gaseous ZnMe(SiCl3)⁺, doublet, cation of: methyl(trichlorosilyl)zinc by ωB97X-D3(BJ) => Zn Hirshfeld charge 0.54 e, net Hirshfeld charge on the Me ligand 0.06 e, Hirshfeld charge on the trichlorosilyl ligand 0.40 e, Hirshfeld atomic spin population of zinc 0.14, spin population on the CH₃ ligand from Hirshfeld analysis 0.31, Hirshfeld spin population on the trichlorosilyl ligand 0.55
gaseous Zn(dmae)2, name: bis(2-dimethylaminoethoxo)zinc by ωB97X-D3(BJ) => Zn Hirshfeld charge 0.48 e, Hirshfeld charge on each 2-dimethylaminoethoxo ligand -0.24 e
gaseous ZnHMe, name: hydrido(methyl)zinc by ωB97X-D3(BJ) => Zn Hirshfeld charge 0.42 e, Hirshfeld partial charge on the terminal hydrogen bound to the central zinc -0.18 e, net Hirshfeld charge on the Me ligand -0.24 e
gaseous Zn(NHMe)2⁻, doublet, anion of: bis(methylamido)zinc by ωB97X-D3(BJ) (remark: the ion is at best metastable) => Zn Hirshfeld charge -0.01 e, Hirshfeld charge on each methylamido ligand -0.50 e, Hirshfeld atomic spin population of zinc 0.77, Hirshfeld spin population on each methylamido ligand 0.13
gaseous Zn(allyl)Me⁺, doublet, cation of: (allyl)(methyl)zinc by ωB97X-D3(BJ) => Zn Hirshfeld charge 0.61 e, Hirshfeld charge of the allyl group 0.45 e, net Hirshfeld charge on the Me ligand -0.06 e, Hirshfeld atomic spin population of zinc 0.07, Hirshfeld spin population on the allyl ligand 0.88, spin population on the CH₃ ligand from Hirshfeld analysis 0.05
gaseous ZnF2, name: zinc difluoride by ωB97X-D3(BJ) => Zn Hirshfeld charge 0.72 e, partial charge per F atom (Hirshfeld) -0.36 e
gaseous ZnEt(iPr)⁺, doublet, cation of: ethyl(isopropyl)zinc by ωB97X-D3(BJ) => Zn Hirshfeld charge 0.59 e, Hirshfeld charge on the ethyl group 0.06 e, Hirshfeld partial charge of the i-Pr group 0.34 e, Hirshfeld atomic spin population of zinc 0.07, Hirshfeld spin density on the ethyl group 0.24, Hirshfeld spin population on the isopropyl ligand 0.68
gaseous ZnMe2(PMe3)⁺, doublet, cation of: dimethyl(trimethylphosphine)zinc by ωB97X-D3(BJ) => Zn Hirshfeld charge 0.46 e, min. Hirshfeld charge per Me ligand -0.14 e, most positive Hirshfeld ligand charge q(CH3) 0.14 e, Hirshfeld charge on the trimethylphosphine ligand 0.53 e, Hirshfeld atomic spin population of zinc 0.12, min. Hirshfeld spin pop., single CH3 ligand 0.09